DFT results

Q: What does PET-OMat-S+D3(BJ) (machine-learned potential) give for 1T-hafnium disulfide (ε$_{biax}$ = +1.6% in the (0001) plane)?
A: The energy relative to the unstrained cell is 5.621 meV/atom and the mean in-plane stress, positive in tension is 2.596 GPa.